Computed values

Compound; Space group; Method; Mixing enthalpy with respect to C2/m TiO₂ and C2/m ZrO₂ [meV per atom]
ordered Zr₀.₂₅Ti₀.₇₅O₂; #8; r2SCAN; 16.33